Ba3Hf2Te7 (#139) by PBEsol → density 6.464 g/cm³, mean distance to the nearest neighbour 2.973 Å, lattice constant a 5.527 Å, lattice constant c 27.96 Å, mean distance from the Hf site to its 6 nearest neighbours 2.802 Å
LuPd3 (#221) by r2SCAN → bulk modulus 146 GPa
HfSTe (#160) by PBE+D3(BJ) → elastic constant C13 11.87 GPa, elastic constant C33 39.25 GPa, elastic constant C44 6.89 GPa, Poisson's ratio (Hill average) 0.336
GeO4Ti (#47) by PBE → lattice constant a 2.928 Å, lattice constant b 6.481 Å, lattice constant c 6.485 Å, density 4.978 g/cm³, mean distance to the nearest neighbour 1.930 Å, shortest distance from Ge to its first shell of neighbours 1.913 Å
CaHf2O6Pb (#123) by LDA (remark: doubtful) → hole mass (harmonic mean over directions) 1.780 m_e
ordered Ge0.5Si2.5N4 (#6), +2% uniaxial strain along [010] by PBE (remark: doubtful) → energy relative to the unstrained cell 6.082 meV/atom
ordered Cd0.5Zn0.5O (#156), +1.5% biaxial strain in the (0001) plane, other dimensions held by revPBE → energy relative to the unstrained cell 4.650 meV/atom, mean in-plane stress, positive in tension 3.083 GPa
O3W (#221), -1.2% uniaxial strain along [111] by PBEsol → calculated band gap 0.54 eV; vs experiment: unstrained O3W (phase not stated): band gap 2.8 eV (orthorhombic)
N2W (#227) by PBE → mean electron effective mass 0.15 m_e
D022 TiAl3 (I4/mmm), at 3 GPa by PBE → density of states within about 0.2 eV of the Fermi level 0.421 states/eV per atom, mean Fermi velocity 4.703 10⁵ m/s
ordered AlP0.5As0.5 (#31) by PBEsol+D3(BJ) (remark: without LO-TO splitting) → highest zone-center phonon frequency 440 cm-1
Ga2In2Sr (#44) by r2SCAN+D3(BJ) → density of states within about 0.2 eV of the Fermi level 0.272 states/eV per atom